F on O's site in amorphous InGaZnO4 (cooled at 270 K/ps) (at an O site originally bonded to Ga at 1.82 Å, In at 2.13 Å, In at 2.18 Å, Fermi level at the conduction band minimum, against ½F2 and ½O2) was studied in r2SCAN meta-GGA (remark: a learned potential made the glass; not checked against measurements; one site in one model; in a larger cell the conduction band may take its electrons), where its E_form, charge state -1 equals 0.09 eV.